| formula | space group | method | result |
|---|---|---|---|
| Ac2BrF5 | Immm | r2SCAN shifted to the HSE06 gap | refractive index at 589 nm (along a) 1.69; refractive index at 589 nm (along b) 1.64; refractive index at 589 nm (along c) 1.70 |
| rhombohedral KY(SO4)2 | R-3 | r2SCAN shifted to the HSE06 gap | refractive index at 589 nm (across c) 1.60; refractive index at 589 nm (along c) 1.61 |